c-silicon, tellurium on a lattice site next to tellurium on a lattice site, charge +1, spin 1/2, about C3v symmetry, nucleus: Si with 4 Si at 2.34 to 2.36 Å, 5.75 Å from the atom with the most spin, mean of 3 alike / PBEsol on HSE06 geometries (remark: probably depends on the cell's size; the isotropic part lacks core polarization) / isotropic hyperfine interaction with the ²⁹Si nucleus: -17.8 MHz / ²⁹Si anisotropic hyperfine parameter b (with A∥ = a + 2b): -0.38 MHz
4H-silicon carbide, native carbon interstitial next to silicon-site titanium, 4H polytype, charge -1, spin 1/2, on the quasi-cubic site of Si, about Cs symmetry, nucleus: Si with 4 C at 1.80 to 1.90 Å, 2.62 Å from the atom with the most spin, mean of 2 alike / DD-PBE0 on HSE06 geometries (remark: the isotropic part lacks core polarization) / isotropic hyperfine interaction with the ²⁹Si nucleus: -138 MHz / ²⁹Si anisotropic hyperfine parameter b (with A∥ = a + 2b): -9.10 MHz